Calculated properties

Formula	Symmetry	Functional	Result
CsCdVBr6	C2	r2SCAN+U+rVV10 shifted to the HSE06 gap	direct absorption edge (α = 1 μm⁻¹) 2.86 eV; calculated excess of the optical onset over the energy gap 0.11 eV; direct absorption edge (α = 10 μm⁻¹) 4.76 eV; absorption coefficient at 589 nm from direct transitions 0.00 per μm; η_max of an ideal 0.5 μm thick solar cell (direct transitions only) 4.7 %
Cs₂NaO₄V	P2₁/m	DFT-r2SCAN	electron band mass 3.50 mₑ
ClO₄PU	Cmcm	r2SCAN+U	EFG tensor eigenvalue V_zz for P 1.83 ×10²¹ V/m²; asymmetry parameter of the electric field gradient at P 0.34; EFG tensor eigenvalue V_zz for Cl 9.45 ×10²¹ V/m²; asymmetry parameter of the electric field gradient at Cl 0.00; size of the Cl NMR quadrupolar coupling C_Q 18.7 MHz; maximum chlorine nuclear quadrupole resonance (NQR) frequency 9.33 MHz
AuPdRhY	Pmmm	DFT-r2SCAN	cell volume per atom 17.4 Å3/atom
TlSbTeSe	R3m	r2SCAN+rVV10	mean Bader basin volume V_Bader of Tl 30.8 Å^3; mean Bader basin volume V_Bader of Sb 24.2 Å^3; mean Bader basin volume V_Bader of Te 38.0 Å^3; mean Bader basin volume V_Bader of Se 30.4 Å^3
Ir2PtZn8	Cmmm	DFT-r2SCAN	Drude plasma energy ħΩ_p 4.62 eV; rms band velocity at the Fermi level 5.51 ×10⁵ m/s; electrical resistivity times electron MFP 13.7 ×10⁻¹⁶ Ω m²; lowest Drude plasma frequency 3.84 eV; maximum plasma frequency 5.67 eV; best-axis ρλ 8.89 ×10⁻¹⁶ Ω m²
BBiRaS₄	C2/m	r2SCAN+rVV10	electron effective mass along b 0.20 mₑ; effective electron mass at 8° to the c direction 9.3 mₑ; electron effective mass at 8° from the normal to the bc plane 29 mₑ
O₈PdRbS₂	P1̄	r2SCAN + spin-orbit coupling	magnetic anisotropy constant K 0.42 MJ/m³; magnetocrystalline energy 0.46 meV per magnetic atom; total spin magnetisation (μ₀M_spin) 0.07 T
CoI₆Ti	C2/m	r2SCAN+U+rVV10 shifted to the HSE06 gap	calculated excess of the optical onset over the energy gap 0.19 eV; direct absorption edge (α = 10 μm⁻¹) 1.99 eV; absorption coefficient at 589 nm from direct transitions 24 per μm; η_max of an ideal 0.5 μm thick solar cell (direct transitions only) 23.7 %
Al₂C₂HfNb₃	P3m1	DFT-r2SCAN	cell volume per atom 15.0 Å3/atom
GaPd₂Y₂	Immm	DFT-r2SCAN	interband ε_2 at 3 eV 6.4; interband ε_2 at 5 eV 8.0
Al₄C₅Zr₂	R3̄m	DFT-r2SCAN	interband ε_2 at 3 eV 4.5; interband ε_2 at 5 eV 7.6